Crystal & Symmetry & Case & Functional & Electron affinity [eV] \\
\hline
BiSbSeTe$_2$ & R-3m & 2D sheet, 2-layer stack & r2SCAN+D3(BJ) & 4.52 \\
KLi$_2$Sb & - & thin (010)-oriented layer, roughly 14 angstroms thick, using the ordered phase's crystallographic axes, outermost lithium atoms replaced by silver & TM & 2.67 \\
(11-20)-oriented Cd$_2$HgZn$_2$Se$_5$ surface & R3m & film thickness 6.3 Å & hybrid DFT (HSE06) & 3.91 \\
BaZnP & - & (010) film, about 12 Å thick (on the ordered crystal's own axes), with Cd for the outermost Zn & hybrid DFT (HSE06) & 2.53 \\